Simulation summary

HSEsol gives rhombohedral ordered Mg₀.₇₅Zn₀.₂₅O (space group R3m, #160) a calculated widest gap near the Fermi level of 4.237 eV and a calculated gap between filled and empty levels of 4.237 eV.
DFT (PBEsol) predicts that orthorhombic VFe₂PdPt₅ (space group Fmm2, #42) (remark: doubtful) has a formation energy of -0.33 eV/atom.
DFT (LDA) gives Zn3Al3As2PS3 (space group Cm) an electron effective mass of 0.18 m_e.
Measurements on RhAsS (phase not stated) find a band gap of 1.2 eV. DFT (r2SCAN) gives cubic RhAsS (space group P2₁3, #198) a calculated band gap of 1.42 eV.
rev-vdW-DF2 predicts that a hexagonal ordered W₀.₇₅Mo₀.₂₅C(112̄0) slab (space group P6̄m2, #187) (4.3-Å-thick slab) has a work function of 4.69 eV.
rMS-RPBEl gives the neutral Si vacancy (V(Si)) (site 3 of 7) in orthorhombic Si₁₃C (space group Imm2, #44) (28-atom cell, C-rich growth conditions) (remark: doubtful: it includes the strain energy of another functional's geometry) a formation energy of 4.04 eV.
DFT (LDA) gives In-site Cd (Cd(In)) in antiperovskite La₃InO (1/8 substitution) (remark: doubtful: it includes the strain energy of another functional's geometry) a substitution energy of 0.78 eV.
vdW-DF3-opt1 gives Hf substituting for Zr (site 1 of 2) in Zr3Ir2NiZn2Ga (space group Cm) (1 in 9) a density of states within about 0.4 eV of the Fermi level of 0.641 states/eV per atom.